Simulation summary

[r2SCAN+rVV10] Ba2SbAs (P2_12_12_1): magnetic moment = 0.00 μB/atom
[r2SCAN+U] BiFeO3 (Pbam): magnetic moment = 0.00 μB/atom [expt.: BiFeO3 (perovskite): saturation moment per atom 0.01 μB (in a saturating field, 5 K, weak ferromagnetism of canted antiferromagnet, epitaxial film, SQUID magnetometry)]
[DFT (PBE)] Li7Si2B2 (R-3m): magnetic moment = 0.00 μB/atom
[r2SCAN meta-GGA] Pt2Sn3Te3 (R-3): magnetic moment = 0.00 μB/atom
[r2SCAN+rVV10] RbNb3O2N4 (C2/m): magnetic moment = 0.00 μB/atom
[r2SCAN+D4] PN4H8I (P4/nbm): magnetic moment = 0.00 μB/atom
[r2SCANh] Li2SrTiO4 (I4mm): magnetic moment = 0.00 μB/atom
[HSE06 hybrid DFT] GeO2 (C2/m): magnetic moment = 0.00 μB/atom
[r2SCAN meta-GGA] Th6FeGe3 (Immm): magnetic moment = 0.00 μB/atom
[r2SCAN+U] Li4Fe3AlO8 (R-3m): magnetic moment = 0.00 μB/atom
[r2SCAN+rVV10] PbF2 (I-42m): magnetic moment = 0.00 μB/atom
[r2SCAN meta-GGA] Ra2OSe (P4/nmm): magnetic moment = 0.00 μB/atom